Calculated properties

Q: What does rev-vdW-DF2 give for atomic Ru adsorbed on Ru/Si-terminated CsCl-type RuSi(110) precovered with 12.3 Si per nm² (0.97 nm² cell) (remark: the surface itself rearranges)?
A: The shortest bond from adsorbate Ru to surface Si is 2.28 Å and the shortest bond from adsorbate Ru to surface Ru is 2.87 Å.